DFT results

Calculations on K6Si2O7 (#14) ((100) plane strained biaxially by +1.5%) with PBE yield an electron effective mass of 0.47 mₑ. With r²SCAN, we obtain for SnZrMg4O8 (#10) ((001) plane strained biaxially by +4.5%, remaining dimensions unchanged) an electron effective mass of 0.41 mₑ. With PBEsol, we obtain for AlF3 (Pm-3m) an electron effective mass of 0.56 mₑ. Calculations on BiCs2PO4 (#5) with PBEsol yield an electron effective mass of 1.09 mₑ. With r2SCAN+rVV10, we obtain for scheelite-type sodium lanthanum tungstate (#82) (under uniaxial strain of +2% in the [001] direction) an electron effective mass of 1.77 mₑ. Calculations on hafnium oxide (HfO2) (#12) with optB88-vdW yield an electron effective mass of 2.20 mₑ. Calculations on Pb4SSeTe2 (#12) with LDA (remark: doubtful: the gap is so narrow that the bands may be inverted) yield an electron effective mass of 0.10 mₑ. With PBEsol, we obtain for Li9P2N (#166) ((10-10) plane strained biaxially by -1.5%) (remark: doubtful) an electron effective mass of 0.36 mₑ. With PBEsol, we obtain for Mg5PbS3Se3 (#8) (under an applied pressure of 4 GPa) an electron effective mass of 0.32 mₑ. Calculations on WSnO5 (#26) (under uniaxial strain of +2% in the [001] direction) with r2SCAN+SOC yield an electron effective mass of 1.24 mₑ. With rev-vdW-DF2, we obtain for α-tin selenide (#62) an electron effective mass of 0.15 mₑ. Calculations on BaBPF10 (P-62m) with PBE yield an electron effective mass of 0.70 mₑ. Calculations on MoVTaO8 (#8) (under uniaxial strain of +1% in the [001] direction) with r2SCAN+rVV10 yield an electron effective mass of 1.27 mₑ. With PBEsol, we obtain for zirconium silicate (ZrSiO4) (#187) an electron effective mass of 0.67 mₑ. Calculations on Li8TiO6 (R-3) with PBE (remark: doubtful) yield an electron effective mass of 3.99 mₑ. With PBE+D3(BJ), we obtain for Al4Ga4P7As (#156) (under uniaxial strain of +1% in the [0001] direction, other dimensions fixed) an electron effective mass of 0.31 mₑ.